ScNbC<sub>2</sub> (R-3m) by PBEsol => electronic density of states near the Fermi level (within about 0.2 eV) 0.161 states/eV per atom, average electron speed at the Fermi level 5.363 10⁵ m/s
2H-tungsten diselenide by HSE06 => calculated largest spacing between adjacent energy levels near the Fermi level 1.414 eV, calculated HOMO-LUMO gap 1.414 eV [experimental value: band gap = 1.2 eV (layer-type)]
SiSn (P3m1) by PBEsol => electronic density of states near the Fermi level (within about 0.4 eV) 0.175 states/eV per atom
Al<sub>2</sub>GaNP<sub>2</sub> (11-20) (P3m1), t<sub>film</sub> = 3.6 Å by PBEsol => average nearest-neighbor distance 2.072 Å, film thickness measured between the outermost atomic centers 2.599 Å, separation of the closest pair of atoms 1.794 Å
MoSSe (P-3m1), 2D sheet, 3 monolayers by MACE-MPA-0+D3(BJ) (machine-learned potential) => energy of cleavage 0.51 J/m2
PbSnSeTe (11-20) (R3m), t<sub>film</sub> = 8.7 Å by PBEsol => surface energy σ 0.32 J/m2
CsRbCu<sub>2</sub>O<sub>4</sub> (Amm2) by SevenNet-0 (machine-learned potential) => bulk modulus B 29 GPa
1T-tantalum disulfide by r²SCAN+D3(BJ) => cell parameter a 3.365 Å, c 5.921 Å [experimental value: a = 3.35, c = 5.86 Å (α, CdI2 type)]
Al<sub>3</sub>Ga<sub>2</sub>P<sub>3</sub>As<sub>2</sub> (Cm) by PBE => mean Al–neighbor distance (4 nearest neighbors) 2.426 Å
sphalerite-type cadmium selenide by HSE06 => calculated E<sub>gap</sub> 1.59 eV [experimental value: band gap = 1.7 eV (sphalerite, 300 K, direct)]
SiGe<sub>5</sub>As<sub>3</sub>P<sub>3</sub>, 2D sheet by PET-OMat-S (machine-learned potential) => alloy formation energy referenced to the corresponding Ge<sub>2</sub>AsP and Si<sub>2</sub>AsP sheets 5.110 meV per atom
Li<sub>3</sub>Ga<sub>2</sub> (0001) (R-3m), t<sub>film</sub> = 13.8 Å by r²SCAN => electronic density of states near the Fermi level (within about 0.2 eV) 0.372 states/eV per atom